## CaPd3Al5 (space group Cmcm, orthorhombic)
r²SCAN results
E_form: -0.69 eV per atom

## Au7GeBi2 (space group P-4m2, tetragonal)
r²SCAN results
E_form: 0.10 eV per atom

## Fe2CuAl (space group F-43m, cubic)
r²SCAN results
E_form: -0.11 eV per atom

## La2CoAg (space group P21/m)
r²SCAN results
E_form: -0.10 eV per atom